At the r2SCAN level, Sn<sub>2</sub>Ni<sub>5</sub>Au (I4/mmm) shows a formation energy from the elements of 0.0 eV per atom.